First-principles data

Compound  Space group  Case  Theory  Remark  Directionally averaged hole effective mass (harmonic mean) [mₑ]
monoclinic As4O2SeS3  Cm  -  r²SCAN+rVV10  doubtful  1.048
trigonal Hf3S5Te  P31m  two-dimensional crystal, 2-layer slab  mBEEF  -  0.286
Cs5AuO2Te  P4/mmm  -  r2SCAN  doubtful  1.890
tetragonal InAl2As2Sb  I-4m2  -  TASK  -  0.227